N on O's site next to interstitial H in bixbyite In2O3 in Ia-3 (charge +1, spin 1/2, about C1 symmetry, nucleus: In with 5 O at 2.09 to 2.20 Å and 1 N at 2.55 Å, 2.55 Å from the atom with the most spin) was studied in r²SCAN on HSE06 geometries (remark: this charge is never the stable one; the isotropic part lacks core polarization), where its isotropic part of the ¹¹⁵In hyperfine interaction equals -224 MHz and its axial component of the ¹¹⁵In hyperfine tensor, (A∥ − a_iso)/2 equals 10.1 MHz.